Hf2TaC2N (space group P3m1), (11-20) surface, 6.4 Å film / PBEsol / electron work function: 3.70 eV
HfSc5N4, (100)-oriented slab, ca. 13 Å thick, in the ordered crystal's own setting / r2SCAN / electron work function: 2.56 eV
(10-10)-oriented hexagonal Zn3PdPt2Zr3 surface (space group P-62m, #189), film 6.2 angstroms in thickness / SOGGA / electron work function: 3.80 eV
(001)-oriented tetragonal Sn4Ir4In2Ca surface (space group I-42m, #121), film 4.8 angstroms in thickness / HSE06 / electron work function: 4.58 eV
(11-20)-oriented rhombohedral ZnNiIrBa surface (space group R3m, #160), film 8.5 angstroms in thickness / HSE06 / electron work function: 3.14 eV
(0001)-oriented rhombohedral Al4Co2Ir surface (space group R-3m, #166), film 6.5 angstroms in thickness / HSE06 / electron work function: 4.35 eV
Mo2WTa, (010)-oriented slab, ca. 9 Å thick, in the ordered crystal's own setting / PBEsol / electron work function: 4.73 eV
(100)-oriented tetragonal Au2Sc2Mg surface (space group P4/mbm, #127), film 11.5 angstroms in thickness / r2SCAN / electron work function: 3.47 eV
(110)-oriented cubic PbNiTh surface (space group F-43m, #216), film 7.0 angstroms in thickness / HSEsol+SOC / electron work function: 3.56 eV
(100)-oriented orthorhombic Al4Ga2La surface (space group Cmmm, #65), film 4.2 angstroms in thickness / PBEsol / electron work function: 4.08 eV
(10-10)-oriented rhombohedral Cu3Pt3Ti2 surface (space group R32, #155), film 10.1 angstroms in thickness / PBEsol / electron work function: 4.51 eV
In2Ga4Te5Se, I substituting for Te (site 3 of 5) in a sheet, 1 in 15 / LDA (remark: doubtful) / electron work function: 3.75 eV